formula, symmetry, system, method, remark, result
C26H16O2, P21/c, +3% biaxial strain in the (010) plane, rVV10, -, harmonic average of the effective mass of holes over crystal directions 2.043 m_e; energy difference ΔE with respect to the unstrained lattice 0.864 meV per atom; average in-plane stress (σ_xx + σ_yy)/2 (tensile > 0) 0.435 GPa
Pb2SnSTeSe, Cm, -, HSE06, -, calculated E_gap 0.43 eV
Cr6AlSi, P4/mmm, -, LDA, doubtful, magnetic moment per atom 0.58 μ_B/atom
Gd9ZnGa2, Cmmm, -, PBEsol+U, -, DOS near E_F (about ±0.4 eV) 1.071 states/eV per atom; spin polarization around the Fermi energy 8.67 %; highest spin moment of any atom 7.747 Bohr magnetons